the reaction cyclo[CCH2CH2CHCHCH2CH2CH]* + O* → cyclo[CCCH2CH2CHCHCH2CH2]* + OH* on Ir(100); r2SCAN+rVV10//rev-vdW-DF2 (remark: the same calculation in rev-vdW-DF2 missed its lab check); activation barrier from the separately adsorbed reactants: 0.42 eV
the reaction Rh(cod)(Cp)* + H* → Rh(cod)* + CpH* on Rh(100), cod: 1,5-cyclooctadiene; optB88-vdW//rev-vdW-DF2 (remark: the same calculation in rev-vdW-DF2 missed its lab check; the path may rise further; only an estimate, as no saddle converged); activation barrier from the separately adsorbed reactants: 0.16 eV
reaction Al(CH3)3Cl* + ZrCl3* → Al(CH3)2Cl* + Zr(CH3)Cl3* on Al-terminated D023-ZrAl3(110); RPBE//rev-vdW-DF2 (remark: the path's real top is probably higher; only an estimate, as no saddle converged); activation barrier from the separately adsorbed reactants: 0.21 eV
reaction MoF5* + H* → MoF4* + HF* on Mo(110) precovered with 10.7 H per nm², lateral cell area: 1.12 nm²; optB88-vdW//rev-vdW-DF2 (remark: the same calculation in rev-vdW-DF2 missed its lab check on clean surfaces' barriers; an adsorbed state may be short-lived; only an estimate, as no saddle converged); activation barrier from the separately adsorbed reactants: 1.75 eV